DFT results

DFT (r2SCAN) predicts that the (001) surface of Ba2TiO4 [P21/c] has a surface energy γ of 0.68 J/m2.
DFT (r2SCAN) predicts that the (10-12) surface of intermetallic LuAgSn [P6$_{3}$mc, hexagonal] has a surface energy γ of 1.16 J/m2.
DFT (r2SCAN) gives the (111) surface of thorium ruthenium boride (ThRu$_{2}$B$_{2}$) [Fddd, orthorhombic] a surface energy γ of 1.93 J/m2.
DFT (r2SCAN) predicts that the (0001) surface of ZrNbIr2Sn2 [R3m] has a surface energy γ of 1.61 J/m2.
DFT (r2SCAN) gives the (11-21) surface of CeMgGa [P-62m] a surface energy γ of 1.01 J/m2.
DFT (PBE) gives the (101) surface of TiIr [P4/mmm] a surface energy γ of 1.73 J/m2.
DFT (r2SCAN) gives the (101) surface of tungsten cobalt boride (W$_{4}$CoB) [I422, tetragonal] a surface energy γ of 3.38 J/m2.
DFT (r2SCAN) predicts that the (100) surface of manganese iron nitride (Mn$_{2}$Fe$_{2}$N) [P4/mmm, tetragonal] has a surface energy γ of 1.63 J/m2.
DFT (r2SCAN) predicts that the (001) surface of intermetallic Ti$_{7}$Mo$_{2}$Al$_{3}$ [I4/mmm, tetragonal] has a surface energy γ of 1.85 J/m2.
DFT (r2SCAN) gives the (310) surface of B2 YMg [Pm-3m] a surface energy γ of 1.11 J/m2.
DFT (r2SCAN) predicts that the (111) surface of intermetallic Sc$_{2}$OsCu [Fm-3m, cubic] has a surface energy γ of 1.67 J/m2.
DFT (PBE) gives the (111) surface of sodium copper selenide (NaCuSe) [P4/nmm, tetragonal] a surface energy γ of 0.29 J/m2.
DFT (r2SCAN) gives the (100) surface of intermetallic TaIr [P4/mmm, tetragonal] a surface energy γ of 3.09 J/m2.
DFT (r2SCAN) predicts that the (30-31) surface of LuMgTl [P-62m] has a surface energy γ of 1.17 J/m2.
DFT (r2SCAN) predicts that the (11-20) surface of intermetallic La$_{3}$AgCd$_{3}$Sn$_{2}$ [P-62m, hexagonal] has a surface energy γ of 0.90 J/m2.
DFT (r2SCAN) predicts that the (001) surface of intermetallic Cu$_{3}$Al [I4/mmm, tetragonal] has a surface energy γ of 1.78 J/m2.